DFT results

Crystal & Space group & Theory & Result \\
\hline
intermetallic TiNb6Mn2 & No. 12 & r2SCAN & Ti 3d orbital occupancy per atom 2.8; occupied Ti 3d band centre relative to E_F -1.54 eV; Nb 4d orbital occupancy per atom 4.3; occupied Nb 4d band centre relative to E_F -1.86 eV; Mn 3d orbital occupancy per atom 5.6; occupied Mn 3d band centre relative to E_F -2.43 eV \\
MoMnIrGe & F-43m & r2SCAN & Ge 4s orbital occupancy per atom 1.3; occupied Ge 4s band centre relative to E_F -10.24 eV; Ge 4p orbital occupancy per atom 2.9; occupied Ge 4p band centre relative to E_F -4.93 eV \\